Simulation summary

At the r²SCAN+rVV10 level, the reaction Si-O + HF → Si-F + H-O of one molecule with one Si-O bond in amorphous SiOₓ with x = 1.5 (modelled as Si44O66) (lowest found in a search over such bonds) (remark: this method missed its lab check on reaction energies; the glass is a bond-switching model) shows a reaction energy (from the free gas and the empty glass, negative if favourable) of -0.70 eV.